Computed values

AlGa₃In₈As₁₂ [I-4], temperature: 300, bands: hse06, carriers: electrons, doping: 19 | AMSET (r²SCAN's bands fitted to HSE06's, with spin-orbit coupling) | mobility of electrons at 300 K by AMSET 7517 cm²/(V s) | mobility of electrons at 300 K by AMSET along the second-best axis 7691 cm²/(V s) | share of polar phonons in the pure crystal's scattering of electrons at 300 K 96 % | rate at which polar phonons scatter electrons in the pure crystal at 300 K 4.7 per ps | mobility with 10¹⁹ electrons per cm³ at 300 K by AMSET 2218 cm²/(V s) | conductivity with 10¹⁹ electrons per cm³ at 300 K by AMSET 3554 S/cm
CsAlAs2SeS4 [P1], temperature: 300, carriers: electrons, doping: 19 | AMSET in r²SCAN with spin-orbit coupling | mobility of electrons at 300 K by AMSET 7 cm²/(V s) | Seebeck coefficient with 10¹⁹ electrons per cm³ at 300 K by AMSET -357 μV/K | peak power factor with electrons at 300 K by AMSET 9.0 μW/(cm K²)
GaCuBaNa₂Si₃ [Pmn2₁], temperature: 300, carriers: electrons, doping: 19 | AMSET in r²SCAN with spin-orbit coupling | mobility of electrons at 300 K by AMSET 49 cm²/(V s) | Seebeck coefficient with 10¹⁹ electrons per cm³ at 300 K by AMSET -354 μV/K
GaInN₂ [P-4m2], temperature: 300, carriers: electrons, doping: 19 | AMSET in r²SCAN with spin-orbit coupling | mobility of electrons at 300 K by AMSET 3469 cm²/(V s) | Seebeck coefficient with 10¹⁹ electrons per cm³ at 300 K by AMSET -59 μV/K | peak power factor with electrons at 300 K by AMSET 6.0 μW/(cm K²)
AlSiTe [R-3m], temperature: 300, carriers: electrons, doping: 19 | AMSET in r²SCAN with spin-orbit coupling | mobility of electrons at 300 K by AMSET 121 cm²/(V s) | Seebeck coefficient with 10¹⁹ electrons per cm³ at 300 K by AMSET -410 μV/K | peak power factor with electrons at 300 K by AMSET 50.5 μW/(cm K²)
SrBaC₃ [Cm], temperature: 300, carriers: electrons, doping: 19 | AMSET in r²SCAN with spin-orbit coupling | mobility of electrons at 300 K by AMSET 26 cm²/(V s) | Seebeck coefficient with 10¹⁹ electrons per cm³ at 300 K by AMSET -250 μV/K | peak power factor with electrons at 300 K by AMSET 7.7 μW/(cm K²)